r2SCAN+rVV10 predicts that an inhibitor layer of benzoic acid (bound by PhCOOH → C7H5O2* + ½ H2) on clean tungsten (110) surface (1.48 nm² cell, 0.7 molecules per nm²) has a mean O–W bond distance between adsorbate and surface of 2.03 Å, a mean C–W bond distance between adsorbate and surface of 2.46 Å, a Bader charge of the largest adsorbed moiety of a molecule, averaged over the molecules of -2.16 e and a shift in the slab cell's dipole moment on inhibitor coverage, relative to the uninhibited surface (positive end towards vacuum counted as positive) of 0.35 e Å.